Q: What does HSE06 ΔSCF give for an added Mg atom (bonded to 5 O at 1.98 to 2.45 Å; 4.0 Å into the amorphous InGaZnO4 from the interface) at Mg on Ga's site with added H (charge 0; 4.3 Å into the amorphous InGaZnO4 from the interface) in a stack of bilayer model 2 of a-SiO2 on top of a-InGaZnO4 (remark: atoms' shifts narrowly missed their lab check; one small model of the interface)?
A: The XPS binding energy of Mg 2p from the valence-band edge of amorphous InGaZnO4, with single-line calibration to experiment is 47.14 eV.